Computed values

Task: estimate the HSE06 result for Ge on Al's site next to interstitial O in alpha-Al2O3 in R-3c (charge 0, spin 1/2, about C1 symmetry, nucleus: O with 3 Al at 1.83 to 2.03 Å and 1 Ge at 1.88 Å, 3.89 Å from the atom with the most spin) (remark: this charge is never the stable one; the sign means little, as η is near 1).
Answer: e²qQ/h for ¹⁷O -3.64 MHz and η 0.94

Task: estimate the r²SCAN on HSE06 geometries result for a complex of Ti incorporated on the Zr sublattice and the O self-interstitial in monoclinic ZrO₂ (charge -1, spin 1/2, about C1 symmetry, nucleus: O with 2 O at 2.04 to 2.34 Å and 3 Zr at 2.13 to 2.32 Å, part of the defect and with the most spin) (remark: this charge is never the stable one).
Answer: e²qQ/h for ¹⁷O -7.92 MHz and spin density integrated over the atom's Voronoi cell 0.565 electrons

Task: estimate the r²SCAN on HSE06 geometries result for Fe on Ga's site next to Zn on Ga's site in beta-Ga2O3 in C2/m (charge +1, spin 3/2, on the Ga site with 4 O at a mean 1.84 Å and the Ga site with 6 O at a mean 2.00 Å, about C1 symmetry, nucleus: O with 1 Fe at 1.86 Å and 2 Ga at 1.89 Å, 1.86 Å from the atom with the most spin) (remark: the ground state is unsure).
Answer: e²qQ/h for ¹⁷O 6.64 MHz and spin density integrated over the atom's Voronoi cell 0.066 electrons

Task: estimate the r²SCAN on HSE06 geometries result for Sr on Hf's site next to Sr on Hf's site in HfO2 in Pca21 (charge 0, spin 1, about C1 symmetry, nucleus: O with 1 O at 2.07 Å and 4 Hf at 2.16 to 2.27 Å, 2.07 Å from the atom with the most spin) (remark: the electron may be partly the host's own).
Answer: e²qQ/h for ¹⁷O -5.35 MHz and spin density integrated over the atom's Voronoi cell 0.338 electrons